Simulation summary

diffusion of the pair of substitutional Al and a vacancy on Si sites along the (103)[010] symmetric tilt grain boundary in C11b WSi2 by r2SCAN meta-GGA (remark: not checked against measurements) → defect segregation energy, E_seg, from the WSi2 bulk to the boundary (negative for attraction) -1.50 eV